Simulation summary

| Formula | Space group | Theory | Mean Bader charge (La) [e] | Mean Bader charge (Eu) [e] | Mean Bader charge (Ge) [e] | Mean Bader charge (O) [e] |
|---|---|---|---|---|---|---|
| LaEuGe2O7 | C2 | r2SCAN | 2.25 | 2.17 | 2.48 | -1.34 |